Computed values

La4Au2O (Cmce) by r2SCAN+rVV10 → mass per unit volume 8.55 g/cm³, formation energy with respect to competing phases 39 meV/atom, E_coh per atom 5.28 eV per atom, DOS at EF 0.84 per eV per atom
Sm₃AuO₆ (P1̄), neutral V_O center, O-rich regime by DFT-r2SCAN → energy of formation 2.6 eV
Sc₃CO₂ (103) (Immm) by DFT-r2SCAN → work function Φ 1.9 eV
ordered InAs₀.₅P₀.₅ (P4̄m2) by DFT-r2SCAN → mass per unit volume 5.14 g/cm³, formation energy with respect to competing phases 6 meV/atom, E_coh per atom 3.14 eV per atom
U₃Fe₄Ge₄ (Immm) by DFT-r2SCAN → largest atomic magnetic moment 2.69 μB, net magnetization 0.14 T, absolute spin polarisation at the Fermi level 57 %
petedunnite (CaZnSi₂O₆) by DFT-HSE06 → formation energy per atom -2.7 eV per atom
Cu₃AuGa₄Te₈ (P1) by r2SCAN+rVV10 → volume per atom 28 Å3/atom
Sc₂WRu₃ (Cmmm) by DFT-r2SCAN → elastic shear modulus 101 GPa, E 259 GPa
NaZnAs (P4/nmm), neutral V_Zn center by DFT-r2SCAN → net moment change per monovacancy (ΔM_vac) 0.00 μB
TlFeMo2O8 (P-3) by r2SCAN+U+rVV10 → volume per atom 16 Å3/atom
Sc6Mg2C (Fm-3m), (110) surface by DFT-r2SCAN → work function Φ 3.4 eV
Ti15SiN16 (Im-3m) by DFT-r2SCAN → elastic shear modulus 202 GPa, E 494 GPa
Ni21B6Sb2 (Fm-3m) by DFT-r2SCAN → elastic shear modulus 80 GPa, E 214 GPa
ZrPd₆Bi (P4/mmm), Bᵢ center by DFT-r2SCAN → binding energy for single-B insertion -0.30 eV, ΔV on adding one B atom 11.3 Å3, ΔM_tot of the cell on adding one B atom 0.00 μB
NdNi₂Sb₂ (105) (I4/mmm), ISPIN = 1 by DFT-r2SCAN → specific surface energy 0.6 J/m^2
Nd₂ZnSi₃ (Imm2) by DFT-r2SCAN → mass per unit volume 5.88 g/cm³, formation energy with respect to competing phases -19 meV/atom, DOS at EF 0.17 per eV per atom